* purple gold (AuAl2) (space group No. 225), argon trapped by the aluminum vacancy, Ar adjacent to 4 Au and 6 Al: r²SCAN (remark: rough, from a coarse k-mesh) relaxation volume 16.3 Å3
* Ti5Si3 (space group P63/mcm), Ir on Ti's site, the lowest of the inequivalent sites: optB86b-vdW on r²SCAN geometries (remark: not checked against measurements) dissolution energy of Ir with elemental bulk Ir and Ti as reference states 0.05 eV
* single indium adatom at the B-type step edge, with its triangular microfacet, on zinc (0001): transition-state theory on PBEsol with r²SCAN+rVV10's prefactor (remark: the same calculation in r2SCAN+rVV10 missed its lab check on barriers; the prefactor is assumed, and may be tenfold off) single-path rate of adatom descent at the step via atomic exchange at 25 °C 5e+08 s⁻¹, single-path rate of adatom descent at the step via atomic exchange at 100 °C 2.2e+09 s⁻¹, single-path rate of adatom descent at the step via atomic exchange at 250 °C 1.3e+10 s⁻¹, single-path rate of adatom descent at the step via atomic exchange at 400 °C 3.3e+10 s⁻¹
* a Si dangling bond (backed by two C and one O) with added H near the interface of SiO2 on 3C-SiC(001), 0.7 Å into the 3C-SiC from interface 1: r²SCAN (remark: one site in one model; a lower structure may be missing; the same calculation in HSE06 missed its lab check) binding energy (positive if bound) relative to interstitial H 3.5 Å into the 3C-SiC (Fermi level at the VBM of 3C-SiC) 1.39 eV, binding energy (positive if bound) relative to interstitial H 3.5 Å into the 3C-SiC (Fermi level at mid-gap of 3C-SiC) 3.11 eV, binding energy (positive if bound) relative to interstitial H 3.5 Å into the 3C-SiC (Fermi level at the CBM of 3C-SiC) 3.40 eV
* non-crystalline In–Ga–Zn oxide with [In]:[Ga]:[Zn] = 3:2:1, O atom (bonded to 1 In, 1 Ga and 2 Zn; 2.68 Å from the defect) at an O vacancy holding one H (charge +1; as H on metal; the missing O was bonded to 1 In, 1 Ga and 2 Zn; nearest metals In at 2.0 Å, Zn at 2.1 Å, Zn at 2.3 Å, Ga at 2.5 Å and In at 3.6 Å): LAK on r²SCAN geometries (remark: such values missed their lab check; a learned potential made the glass; includes a lasting rearrangement of the glass) ¹⁷O quadrupolar coupling constant C_Q -3.88 MHz
* Mn-doped SiGe (F-43m, 6.25% of Si sites substituted, 1.5×10²¹ cm⁻³), neutral dopants arranged periodically in an ordered alloy, fixed undoped r2SCAN cell, without spin-orbit interaction: LAK on r²SCAN geometries (remark: not checked against measurements; its carriers are neither clearly free nor bound; the valence band edge is ill-defined) calculated mean energy of the majority-spin Mn d level in the gap relative to the VBM 0.050 eV, calculated majority-spin in-gap Mn d level, bottom relative to E_VBM -0.10 eV, calculated top of the majority-spin Mn d level in the gap above the valence band edge 0.24 eV, percent occupancy of the majority-spin Mn d level in the forbidden gap 73 %, Mn character of the majority spin in-gap Mn d level 28 %
* amorphous Ga-Zn oxide (Ga:Zn = 5:1), O atom (bonded to 3 Ga; 3.04 Å from the defect) at interstitial H (charge +1; as a hydroxyl; nearest metals Ga at 2.3 Å, Zn at 2.3 Å, Ga at 2.7 Å, Ga at 3.0 Å and Ga at 3.6 Å): r²SCAN (remark: not checked against measurements; a learned potential made the glass; without the cell's charged background, about 0.2 eV higher per unit of positive charge; with the core hole its sign may differ) initial-state O 1s core-level binding energy shift relative to the O average in the defect-free film -0.38 eV, change in the atom's initial-state O 1s binding energy on introducing the defect 0.05 eV
* bare W(100) following fluorine adsorption, 15.0 × 10¹⁴ cm⁻² F added, 0.80 nm² slab cell: r²SCAN+rVV10 (remark: r2SCAN+rVV10's magnetism here may be an artefact) mean atoms-in-molecules (AIM) charge by Bader partitioning for added F with W coordination number 2 -0.68 e, mean F-W bond length for added F bonded to 2 W 2.093 angstrom
* amorphous InGaO_x (In/Ga = 3/1), O atom (bonded to 2 In and 1 Ga; 3.12 Å from the defect) at an O vacancy (charge 0; the missing O was bonded to 2 In and 1 Ga; nearest metals In at 1.6 Å, Ga at 1.6 Å, In at 2.3 Å, In at 3.2 Å and Ga at 3.5 Å): r²SCAN (remark: such values missed their lab check; a learned potential made the glass) ¹⁷O quadrupolar coupling constant C_Q 3.28 MHz, quadrupolar asymmetry 0.78
* InGaZnO4 (amorphous, low density, 5.24 g/cm³), Zn atom (neighbours O at 1.94, 1.98, 2.00 and 2.09 Å; nearest metal Zn at 3.26 Å; 4.59 Å from the defect) at an O vacancy holding one H (charge 0; as H on metal; the missing O was bonded to 2 Ga and 1 Zn; nearest metals Ga at 2.1 Å, Ga at 2.5 Å, Zn at 2.7 Å, Ga at 3.4 Å and In at 3.4 Å): LAK on r²SCAN geometries (remark: not checked against measurements; a learned potential made the glass; the isotropic part lacks core polarization; this form is never the stable one in HSE06) a_iso(⁶⁷Zn) 14.8 MHz, smallest-magnitude principal value of the ⁶⁷Zn hyperfine tensor 13.8 MHz, intermediate-magnitude principal value of the ⁶⁷Zn hyperfine tensor 14.0 MHz, ⁶⁷Zn hyperfine principal value (largest in magnitude) 16.7 MHz
* splitting of the Si–N linkage of Si(NHSiH3)2(NH2)-NH2 (a molecular model of silicon nitride) by a pair of HF molecules in aqueous media, associative reaction path, 1 M etchant as a preformed complex, 3 added explicit waters: ωB97M-V/SMD//B3LYP-D4 (remark: this method missed its lab check) ΔG of the product complex vs. separated reactants (25 °C) -107.8 kJ/mol
* the reaction 8/3 Ni2Al3(s) + NiCp(NO)(g) → 1/3 Al2O3(s) + 19/3 NiAl(s) + AlN(s) + 15/4 C(s) + 5/4 CH4(g): r²SCAN+rVV10//rev-vdW-DF2 (remark: this method missed its lab check, putting depositions too far uphill) ZPE-uncorrected reaction energy (electronic energies only) -11.61 eV, ΔG at 200 °C with each gas at 1 bar -11.47 eV, ΔG at 300 °C with each gas at 1 bar -11.43 eV, ΔG at 400 °C with each gas at 1 bar -11.39 eV
* layered hexagonal Al0.75Sc0.25N co-doped with 4.17 cat% Mg and 4.17 cat% Hf, held flat, σ = 0, single SQS configuration, Al32Sc12Hf2Mg2N48: r²SCAN+rVV10 CN_eff(Mg) 4.7, mean bond distance of Mg to its bonded neighbours 2.111 angstrom, CN_eff(N) 4.5, mean bond distance of N to its bonded neighbours 2.010 angstrom
* reaction WOCl4(AsH3)(g) + e⁻ → WCl4(AsH3)(g) + O⁻(g): CCSD(T)//ωB97X-D3(BJ) (remark: not checked against measurements; some of this molecule's thresholds have a large triples correction) thermochemical threshold E_th(0 K) 4.50 eV
* the reaction SiH3CH3* → CH3* + SiH3* on Si-terminated C54-TiSi2(111) precovered with 17.6 Ti per nm², 1.36 nm² cell: harmonic transition-state theory on RPBE//rev-vdW-DF2 (remark: the program warned about an electronic state; an adsorbed state may be short-lived; it may split as it lands; the barrier may be far too high, as the path may not begin at the reactant's lowest pose; the path may rise further; only an estimate, as no saddle converged; further bonds break past the saddle) log10 of the forward rate constant in s⁻¹ at 200 °C -2.3, log10 of the forward rate constant in s⁻¹ at 300 °C 0.6, log10 of the forward rate constant in s⁻¹ at 400 °C 2.6
* amorphous InGaO_x (In/Ga = 1/1), O atom (bonded to 1 In and 2 Ga; 3.78 Å from the defect) at an O vacancy (charge +2; the missing O was bonded to 3 Ga; nearest metals Ga at 2.2 Å, Ga at 2.2 Å, Ga at 2.8 Å, Ga at 2.9 Å and Ga at 3.5 Å): LAK on r²SCAN geometries (remark: such values missed their lab check; a learned potential made the glass) ¹⁷O quadrupolar coupling constant C_Q 4.30 MHz